compound, symmetry, case, functional, directionally averaged tensile surface stress [N/m]
germanium diselenide (GeSe2), Ibam, "(100) surface plane, Se termination above Ge", r2SCAN+rVV10, 0.0
Rh3Te2, Cmcm, "(110) surface plane, a half layer of Te termination above Te", r²SCAN, 1.3
Ca3Zn9Al2, Immm, "(011) surface plane, a half layer of Zn termination above Zn and CaZnAl", r²SCAN, 0.1
TiVO3, R-3, "(10-11) surface plane, O termination above V", r2SCAN+U, -0.6
Sr2Fe3O3Se2, Pbam, "(010) surface plane, Se termination above Sr", r²SCAN, 0.7
Ca122 (CaFe2As2), I4/mmm, "(103) surface plane, Fe termination above As", r²SCAN, 1.1
CaRh2Si2, I4/mmm, "(001) surface, ending in half a plane of Ca over Si", r²SCAN, 0.3
CoPd2Te2, Ibam, "(010) surface plane, Te termination above Pd", r²SCAN, 1.9
Cd3SeS2, Fdd2, "(010) surface plane, Cd2SeS termination above Cd", r2SCAN+rVV10, 0.3
Cu2AuGa, Pmmn, "(100) surface plane, Cu2AuGa termination above Cu2AuGa", r²SCAN, 3.6
Ca4MgS5, Immm, "(010) surface plane, Ca4MgS5 termination above Ca4MgS5", r²SCAN, 1.1
BiTiTaO6, P-31c, "(10-12) surface plane, 2 O termination above 2 O and TiTa", r²SCAN, -0.2
chalcopyrite InGaSb2, -, "(110) surface plane, Sb termination above InGa", r2SCAN+rVV10, 0.5
ullmannite-type PdSbS, P2_13, "(100) surface plane, SbS termination above Pd", r²SCAN, 2.0
hexagonal zinc metatitanate, -, "(0001) surface plane, Zn termination above 3 O", r²SCAN, -2.1
Ge4TeSe3, Pmn2_1, "(010) surface plane, Ge termination above GeTeSe", r2SCAN+rVV10, 0.0
LaPd5Si2, Immm, "(103) surface plane, Si termination above 2 Pd", r²SCAN, 1.9
Ir3Si4, Pnma, "(001) surface plane, Si termination above Ir (out of IrSi), a half layer of Ir, Si, Si, Si (out of IrSi), Ir and Si", r²SCAN, 0.4
thorium monoantimonide (ThSb), Fm-3m, "(100) surface plane, ThSb termination above ThSb", r2SCAN+rVV10, 1.9
ScNiB4, Pbam, "(211) surface plane, ScNiB4 termination above ScNiB4", r²SCAN, 2.8
UPdGe, Pnma, "(101) surface plane, PdGe termination above U2PdGe", r²SCAN, 1.5
Pt4Zn3Al, I4/mmm, "(114) surface plane, Pt4Zn3Al termination above Pt4Zn3Al", r²SCAN, 3.7
Fe(SO4)2, C2/m, "(112) surface, ending in O over O", r2SCAN+rVV10, 0.3
Ti5B6, Cmmm, "(021) surface plane, a half layer of Ti termination above Ti, Ti and B", r²SCAN, 1.2
SrGe2, Pnma, "(101) surface, ending in SrGe2 over Ge", r²SCAN, 0.4
211 MAX phase Ta2AlC, -, "(10-11) surface plane, a half layer of C termination above Al", r²SCAN, 1.6
Cu5Cr2O10, P-1, "(010) surface, ending in O (out of CuO) over O (out of CrO), Cr (out of CrO), O, Cu (out of CuO) and O", r²SCAN, 0.3
AgMnS2, C2/m, "(001) surface plane, a half layer of Ag termination above S", r²SCAN, 1.6
MgCdTe2, I-42d, "(102) surface plane, MgCdTe2 termination above MgCdTe2", r2SCAN+rVV10, 0.2
Ta6MoPt, I4/mmm, "(001) surface plane, a half layer of MoPt termination above 2 Ta", r²SCAN, 1.7
Pt2CuZn, I4/mmm, "(112) surface plane, Pt2CuZn termination above Pt2CuZn", r²SCAN, 2.8
MgHg2, I4/mmm, "(101) surface plane, Hg termination above Mg", r²SCAN, 1.0